* Hf<sub>2</sub>MnRh (Fm-3m), (110)-oriented surface, thickness t = 6.7 Å: r2SCAN density of states within about 0.2 eV of the Fermi level 0.751 states/eV per atom, spin polarisation near the Fermi level -24.50 %, largest spin moment on one atom 3.347 μB